Simulation summary

An Ag-for-Ga substitution in GaAl₃P₄ [No. 215] (an ordered alloy) was studied in HSE06, where its highest stable charge equals 1 e and its lowest stable charge equals -2 e.
Within r2SCAN+rVV10, the band of the symmetric Al-C stretch of CH3 bonded to Al (the lower in wavenumber of 2 such; one mode per cell) at the reacting site after the step O-SiMe3* + Al2Me6 → O-Al2Me5* + SiMe4 (earlier: SiMe3(NMe2) binds at O-H and loses NMe2 as HNMe2) on (101) surface of α-cristobalite SiO₂ with 4.9 Q³ silanols/nm² (1.6 nm² cell) (remark: such values missed their lab check in r2SCAN+rVV10; the product may have lower forms; less sure, as it couples to atoms that were held) is found to have a harmonic wavenumber of 548 cm-1 and a harmonic wavenumber with D in place of H of 494 cm-1.